Simulation summary

HgTlSi5As3 [R3m] by r2SCAN+rVV10 → hole mass in the lightest direction 0.73 mₑ, hole mass in the heaviest direction 2.24 mₑ, density-of-states mass of the holes 2.93 mₑ, holes' distance to the next band at their edge 0.44 eV, holes' least distance to the next band, among the states near their edge 0.16 eV, distance from the holes' edge to the other spin's 0.00 eV
Tl₄PbO₃ [P3m1, no. 156] by r2SCAN meta-GGA → hole mass in the lightest direction 1.17 mₑ, hole mass in the heaviest direction 1.73 mₑ, density-of-states mass of the holes 7.94 mₑ, holes' distance to the next band at their edge 0.75 eV, holes' least distance to the next band, among the states near their edge 0.59 eV, distance from the holes' edge to the other spin's 0.00 eV